Calculated properties

r²SCAN predicts that Ga2SiS (I-42d) has a theoretical density of 3.85 g cm⁻³, a signed distance to the hull of all other phases (positive above) of 51 meV/atom and a cohesive energy of 3.66 eV per atom.
r²SCAN gives Cu2InAlTeS3 (P1) a theoretical density of 4.71 g cm⁻³, a signed distance to the hull of all other phases (positive above) of 75 meV/atom and a cohesive energy of 3.77 eV per atom.
r²SCAN predicts that Mg3CdO4 (Pm-3m) has a theoretical density of 4.89 g cm⁻³, a signed distance to the hull of all other phases (positive above) of 137 meV/atom and a cohesive energy of 4.60 eV per atom.
r²SCAN gives chalcopyrite MgSnAs2 (I-42d) a theoretical density of 4.40 g cm⁻³, a signed distance to the hull of all other phases (positive above) of -41 meV/atom and a cohesive energy of 3.08 eV per atom.
r²SCAN gives ScCrC2 (P63/mmc) a theoretical density of 4.83 g cm⁻³, a signed distance to the hull of all other phases (positive above) of 3 meV/atom, a cohesive energy of 6.06 eV per atom and a N(EF) of 0.37 per eV per atom.
r2SCAN+rVV10 predicts that ordered chalcopyrite zinc tin phosphide has a theoretical density of 4.57 g cm⁻³, a signed distance to the hull of all other phases (positive above) of -31 meV/atom and a cohesive energy of 3.32 eV per atom. Experiment gives ZnSnP2 (I-42d) a density of 4.53 g/cm³ (chalcopyrite, from lattice constants).
r²SCAN gives Ca2Ru3Ir2B4 (Fmmm) a theoretical density of 8.87 g cm⁻³, a signed distance to the hull of all other phases (positive above) of 66 meV/atom, a cohesive energy of 6.12 eV per atom and a N(EF) of 0.55 per eV per atom.
r2SCAN+rVV10 gives Sr2Sb (I4/mmm) a theoretical density of 4.43 g cm⁻³, a signed distance to the hull of all other phases (positive above) of 30 meV/atom, a cohesive energy of 3.29 eV per atom and a N(EF) of 0.27 per eV per atom.
r2SCAN+rVV10 predicts that PbSc2Te4 (I41/amd) has a theoretical density of 6.06 g cm⁻³, a signed distance to the hull of all other phases (positive above) of 102 meV/atom and a cohesive energy of 4.15 eV per atom.
r²SCAN gives AlSiCN (Pmc21) a theoretical density of 3.24 g cm⁻³, a signed distance to the hull of all other phases (positive above) of 122 meV/atom and a cohesive energy of 6.01 eV per atom.
r²SCAN predicts that Zr4TaN4 (I4/m) has a theoretical density of 8.58 g cm⁻³, a signed distance to the hull of all other phases (positive above) of 73 meV/atom, a cohesive energy of 7.21 eV per atom and a N(EF) of 0.28 per eV per atom.
r²SCAN predicts that aluminate sodalite Ca4Al6O12Te has a theoretical density of 2.77 g cm⁻³, a signed distance to the hull of all other phases (positive above) of -5 meV/atom and a cohesive energy of 6.09 eV per atom.